Computed values

When NbS2ICl [P-1] is calculated with r2SCAN+rVV10 shifted to the HSE06 gap, the calculated absorption threshold measured from the band-gap energy is 0.31 eV, the direct-transition absorption onset at α = 10 × 10⁴ cm⁻¹ is 3.36 eV, the absorption coefficient at 589 nm from direct transitions is 0.00 per μm and the ideal solar conversion efficiency of a 0.5 micron thick PV cell without phonon-assisted absorption is 9.2 %.